DFT results

amorphous InGaZnO4 (a-InGaZnO4), O atom (neighbours Zn at 1.88 Å (which has 4 O), Zn at 1.90 Å (4 O), In at 2.00 Å (5 O)), defect-free, quenched sample 7, 1 eV broadening, energy scale calibrated to ZnO's measured peak; r²SCAN with a full core hole (remark: not checked against measurements; a learned potential made the glass); peak cross-section of the O K-edge absorption (1st of 3 peaks) 0.99 Mb; peak cross-section of the O K-edge absorption (2nd of 3 peaks) 0.57 Mb; peak cross-section of the O K-edge absorption (3rd of 3 peaks) 0.45 Mb